First-principles data

LDA run on Sc3GaO6 (space group #146) (remark: doubtful) finished: hole conductivity effective mass (directional harmonic mean) = 1.370 m_e
GGA-PBE run on cubic ZrO2 (space group #225) (remark: doubtful: it includes the strain energy of another functional's geometry) finished: formation energy from the elements = -3.3 eV/atom [expt.: ZrO2 (monoclinic, P21/c): formation enthalpy = -261.5 kcal/mol (298 K)]
r²SCAN run on rocksalt MgS (space group #225) finished: average electronic part of the relative permittivity = 4.899 [expt.: electronic permittivity = 5.1 (rock salt)]
GGA-PBE run on C15 HfZn2 (space group Fd-3m) finished: DOS at E_F = 1.419 states/eV per atom, shear modulus (VRH average) = 57.99 GPa, Hill Young's modulus E_H = 148.1 GPa, C11 = 187.0 GPa, C12 = 72.82 GPa, C44 = 58.61 GPa